Simulation summary

formula	case	functional	remark	Cl–Ir bond length to the surface [Å]	vertical position with respect to the top non-H surface atom prior to adsorption [Å]
0.25 ML O(fcc)/Ir(111)-(2×2)	Cl atom (bonded to Ir of the surface) of reacted TaCl5 (split into Cl4Ta (on Ir and O) and Cl (on Ir)), 0.98 nm⁻² coverage	r2SCAN+rVV10	other products may be lower	2.29	1.1